Calculated properties

PBE run on Hf4FeP (P4/mcc) finished: largest single-site spin moment (m_max) = 0.000 μ_B
HSE06 run on gallium(III) phosphide (GaP), with the lattice vectors of InP finished: calculated band gap = 0.51 eV; vs measured: unstrained GaP (zinc-blende, F-43m): band gap 2.3 eV (indirect)